First-principles data

Calculations on Au_{Pd} (site 1 of 3) in La2Pd4As3P (#115) (site fraction 1/16) with r²SCAN+SOC yield a density of electronic states g(E) within roughly 0.4 eV on either side of the Fermi level of 0.348 states/eV per atom.

Calculations on Al_{Ge} (next to 4 Cu and 4 V) in zirconium vanadium copper germanide ZrVCu2Ge4 (#99) (site fraction 1/16) with r2SCAN meta-GGA yield a density of electronic states g(E) within roughly 0.4 eV on either side of the Fermi level of 0.328 states/eV per atom.

With HSE03, we obtain for Pb_{In} in intermetallic HfPdIn (#157) (site fraction 1/9) a density of electronic states g(E) within roughly 0.4 eV on either side of the Fermi level of 0.401 states/eV per atom.

With HSE06 hybrid DFT, we obtain for neutral Ru_{Sc} in intermetallic ScTaRuIr (#216) (32-atom host supercell) a density of electronic states g(E) within roughly 0.4 eV on either side of the Fermi level of 0.435 states/eV per atom.

Calculations on Bi_{Sc} (6-fold site) in Sc7CBr12 (#146) (7.14% Bi-doped) with HISS (remark: doubtful: a missing or small moment may come from starting with too little spin, or none) yield a density of electronic states g(E) within roughly 0.4 eV on either side of the Fermi level of 0.126 states/eV per atom.

With OFR2, we obtain for Hf3In5 (Cmmm) a density of electronic states g(E) within roughly 0.4 eV on either side of the Fermi level of 0.524 states/eV per atom.

Calculations on Br_{S} in uranium oxysulfide (#129) (site fraction 1/8) with PBEsol+SOC (remark: doubtful) yield a density of electronic states g(E) within roughly 0.4 eV on either side of the Fermi level of 1.617 states/eV per atom.

With r²SCAN+D3(BJ), we obtain for TaPt3Se6Te2 (P3m1) a density of electronic states g(E) within roughly 0.4 eV on either side of the Fermi level of 0.342 states/eV per atom.

With r2SCAN meta-GGA, we obtain for intermetallic Ag5Sn (#155) a density of electronic states g(E) within roughly 0.4 eV on either side of the Fermi level of 0.272 states/eV per atom.

Calculations on intermetallic TiAg2Cu3Al4 (#8) with HSE06 hybrid DFT yield a density of electronic states g(E) within roughly 0.4 eV on either side of the Fermi level of 0.364 states/eV per atom.

Calculations on Ag_{Ni} (next to 2 In, 8 Ni and 2 Ta) in intermetallic TaNi6In (#123) (site fraction 1/24) with DFT (PBEsol) yield a density of electronic states g(E) within roughly 0.4 eV on either side of the Fermi level of 0.427 states/eV per atom.

Calculations on Ta substituting for Mo in Mo2Si (I4/mcm) (1 in 16) with BEEF-vdW yield a density of electronic states g(E) within roughly 0.4 eV on either side of the Fermi level of 0.758 states/eV per atom.

Calculations on intermetallic Ag2Cu7Al3 (#44) with DFT (PBEsol) yield a density of electronic states g(E) within roughly 0.4 eV on either side of the Fermi level of 0.287 states/eV per atom.

With optPBE-vdW, we obtain for a neutral Ti interstitial in Ti4C2AsP (P-6m2) (32-atom cell) a density of electronic states g(E) within roughly 0.4 eV on either side of the Fermi level of 0.450 states/eV per atom.

With r2SCAN meta-GGA, we obtain for a neutral Nb vacancy in Nb2Al (I4/mcm) (24-atom cell) a density of electronic states g(E) within roughly 0.4 eV on either side of the Fermi level of 0.700 states/eV per atom.

Calculations on neutral Zr_{Ti} in zirconium titanium carbide ZrTi3C2 (#164) (36-atom host supercell) with DFT (PBEsol) yield a density of electronic states g(E) within roughly 0.4 eV on either side of the Fermi level of 0.851 states/eV per atom.

With DFT (PBEsol), we obtain for intermetallic Nb4TaIr11 (#38) (short dopant–dopant distance) a density of electronic states g(E) within roughly 0.4 eV on either side of the Fermi level of 0.532 states/eV per atom.

With HSEsol, we obtain for intermetallic Ta2Co (#140) a density of electronic states g(E) within roughly 0.4 eV on either side of the Fermi level of 0.632 states/eV per atom.

Calculations on Sr2Pd3ZnAl2Ga2 (I212121) with r²SCAN+SOC yield a density of electronic states g(E) within roughly 0.4 eV on either side of the Fermi level of 0.500 states/eV per atom.

With mBEEF, we obtain for the barium scandium tin oxide Ba2ScSnO6 (#225) a density of electronic states g(E) within roughly 0.4 eV on either side of the Fermi level of 0.727 states/eV per atom.

Calculations on intermetallic Mo2CoAl9 (#1) with SCAN+rVV10 yield a density of electronic states g(E) within roughly 0.4 eV on either side of the Fermi level of 0.469 states/eV per atom.

With DFT-LDA, we obtain for O_{N} (next to 4 Sc and 2 Ti) in scandium titanium nitride Sc2Ti2N3 (#2) (site fraction 1/15) a density of electronic states g(E) within roughly 0.4 eV on either side of the Fermi level of 0.412 states/eV per atom.

With DFT (PBEsol), we obtain for neutral N_{i} in tungsten aluminum nitride WAlN2 (#156) (32-atom host supercell) a density of electronic states g(E) within roughly 0.4 eV on either side of the Fermi level of 0.228 states/eV per atom.

With r²SCAN+SOC, we obtain for Si_{P} in In3GaPSb3 (#160) (site fraction 1/4) a density of electronic states g(E) within roughly 0.4 eV on either side of the Fermi level of 0.149 states/eV per atom.